When an Ir-on-Co substitution in strontium cobalt ruthenium germanide SrCoRuGe2 in I-4m2 (1 out of 5) is calculated with DFT-r2SCAN, the lattice parameter along the a axis is 4.176 Å, the c-axis length is 10.63 Å, the mean distance between the dopant and its 4 nearest neighbours is 2.464 Å and the per-atom volume change ΔV/V_0 is 0.753 %.

When a F-on-O substitution (site 2 of 3) in GeS2O8 in C2/m (1 out of 24) is calculated with r2SCAN+D3(BJ), the lattice parameter along the a axis is 9.176 Å, the unit-cell edge length b is 7.011 Å, the c-axis length is 4.545 Å, the mean distance between the dopant and the closest atom is 1.542 Å and the per-atom volume change ΔV/V_0 is 4.727 %.